[rVV10] orthorhombic CrPd2Ni3P3 (#38): density of states within about 0.4 eV of the Fermi level = 0.498 states/eV per atom, spin polarisation near the Fermi level = 1.39 %, largest spin moment on one atom = 1.894 μB, energy of mixing from PdNiP and CrNiP in the P-62m structure = -19.62 meV/atom
[DFT (r2SCAN)] Sr2AsBr (R-3m), +3.6% biaxial strain in the (0001) plane: static permittivity = 13
[DFT (PBEsol)] triclinic Ba2Ga2TaNbO10 (#2), ε_biax = +1.2% in the (001) plane: volume = 15 Å³ per atom
[r2SCAN+D3(BJ)-ATM] ScHfN (P-6m2): density of states within about 0.2 eV of the Fermi level = 0.339 states/eV per atom